Simulation summary

At the HSE06 level, hexagonal VAlO$_3$ (P6$_3$/mmc) (spins up-up-down-down) (remark: doubtful) shows a calculated energy band gap of 2.97 eV.
At the r2SCANh level, hexagonal SiHBr$_3$ (P6$_3$) shows a calculated energy band gap of 6.07 eV.